DFT results

According to PBE+D3(BJ), a sheet of Bi₂InSbS₂Te₄ (Pm) (3 layers) (remark: doubtful) has an electron affinity of 4.4 eV. At the PBE level, Heusler VMn₂Al (110) (Fm-3m) (6.1 Å film) (remark: doubtful: it includes the strain energy of another functional's geometry) shows a surface energy of 2.4 J/m². According to PBEsol, the iron ruthenium zinc germanide FeRuZnGe (I4/mmm) (remark: doubtful: it includes the strain energy of another functional's geometry) has an energy of formation of 0.0 eV per atom. According to LDA, P_C (site 2 of 2) in tungsten carbide W₂C (P-31m) (1 in 9) has a density of states within about 0.4 eV of the Fermi level of 0.590 states/eV per atom. According to r2SCAN, the (010) surface of WMn2B4 (Immm) (6.2 Å film) has a net moment of 0.7 μB per atom. According to PBE, rhombohedral Sb (0001) (14.7 Å film) (remark: doubtful: it includes the strain energy of another functional's geometry) has a surface energy of 0.2 J/m². According to SevenNet-0 (machine-learned potential), the Co-Ni compound Co₂Ni (P-3m1) has an energy of formation of 0.0 eV per atom. According to PBE, huntite-type YFe₃B₄O₁₂ (R32) (remark: not the ground state) has a largest spin moment on one atom of 4.076 μB. At the PBE+D3(BJ) level, a sheet of WMoS₃Se (Cm) (2 layers) (remark: doubtful) shows a mean electron mass of 0.80 electron masses. At the PBEsol level, the (11-20) surface of In3AsSb2 (P3m1) (4.5 Å film) shows an electron affinity of 3.7 eV. According to r2SCAN+rVV10, a neutral Se vacancy (site 1 of 2) in 3R-MoSe2 (R3m) (36-atom cell, Se-rich) (remark: doubtful: it includes the strain energy of another functional's geometry) has a defect formation energy of 3.3 eV. According to SCAN, Li5NCl2 (R-3m) has a theoretical widest gap near the Fermi level of 2.530 eV and a theoretical gap between filled and empty levels of 2.530 eV. According to revPBE, a sheet of chromium oxide Cr₂O₅ (Pmmn) (1 layer) (remark: doubtful) has an ionization potential of 6.4 eV. According to HSE06, beta-Si₃N₄ (0001) (P6₃/m) (5.8 Å film) has a theoretical band gap of 3.7 eV. As measured, bulk Si3N4 (amorphous) has a band gap of 5.0 eV (approximate value). At the LDA level, a (111) film of Au (about 12 Å thick, with Cu for the outermost Au) shows a density of states within about 0.2 eV of the Fermi level of 0.307 states/eV per atom. According to r2SCAN, RbKBa5Sr (Amm2) has a density of states within about 0.4 eV of the Fermi level of 1.466 states/eV per atom and an energy of mixing from RbKBa6 and RbKSr6 in the P-6m2 structure of -0.649 meV/atom. According to PBEsol, zinc-blende GaN (110) (11.1 Å film) has a mean distance to the nearest neighbour of 1.913 Å, a distance between the film's outermost nuclei of 9.625 Å and a shortest distance between two atoms of 1.844 Å. According to AM05, Zr₃GeSi₂N₈ (Pm) (remark: doubtful: it includes the strain energy of another functional's geometry) has an energy of formation of -1.0 eV per atom. At the MS2 level, Si₂CSn (R3m) shows a theoretical gap between filled and empty levels of 0.000 eV. According to r2SCAN, a neutral La vacancy in La2O2Se (C2/m) (under +1% of biaxial strain in the (10-10) plane, 30-atom cell) has a net spin moment of the cell of 1.002 μB and a largest spin moment on one atom of 0.273 μB. At the WC level, Ge2Sc2SeTe4 (Cm) shows a theoretical band gap of 0.6 eV. According to PBE, a neutral Fe vacancy in Fe (I4/mmm) (32-atom cell) has a mean outward shift of the defect site's first shell of neighbours of -0.018 Å and a largest shift of a host atom of 0.038 Å. According to PBE, the barium copper arsenide BaCu₂As₂ (I4/mmm) (remark: doubtful: it includes the strain energy of another functional's geometry) has an energy of formation of -0.5 eV per atom. At the PBEsol level, Heusler MnRh₂Ge (110) (Fm-3m) (8.5 Å film) shows a work function of 4.8 eV. At the RPBE level, GaBP₂ (P3m1) shows a theoretical band gap of 0.4 eV. At the LDA level, a (010) film of tantalum tungsten silicide TaWSi₄ (about 8 Å thick ({001} on the underlying tetragonal axes), with Al for the outermost Si) (remark: doubtful) shows a density of states within about 0.2 eV of the Fermi level of 0.509 states/eV per atom. According to HSE06@PBE, a sheet of tin oxide SnO₂ (P6₃mc) (5 layers) has a theoretical band gap of 3.4 eV. When bulk SnO2 (rutile, P42/mnm) is measured, the band gap is 3.7 eV. According to PBEsol, a (010) film of ordered Ni₂Ge₀.₅Si₀.₅ (about 10 Å thick (on the ordered crystal's own axes)) has a lattice constant a of 3.741 Å, a lattice constant b of 7.087 Å, a mean distance to the nearest neighbour of 2.305 Å and a height between the outermost atoms of 9.350 Å. According to PET-OMat-S (machine-learned potential), a sheet of VSnS2Se2 (Pm) (1 layer) (remark: doubtful: it includes the strain energy of another functional's geometry) has an energy of formation of -0.5 eV per atom. According to PBEsol, a neutral O vacancy (site 3 of 4) in HfWO4 (P21) (24-atom cell) has a mean outward shift of the defect site's first shell of neighbours of 0.050 Å and a largest shift of a host atom of 0.189 Å. At the r2SCAN level, the (001) surface of Co-Al compound CoAl₅ (P2/m) (13.0 Å film) shows a work function of 4.1 eV. According to PBEsol, the (100) surface of ScAlO3 (C2/m) (6.2 Å film) has an ionization potential of 6.6 eV.